Simulation summary

Task: estimate the PBE result for NbAl2 (Fm-3m) (remark: doubtful).
Answer: N(E) within ~0.2 eV of EF 1.109 states/eV per atom and ⟨vF⟩ 3.731 10⁵ m/s